LAK predicts that Mg4Cd4Se3S5 (P-4m2) has a volume per atom of 25.8 Å^3/atom.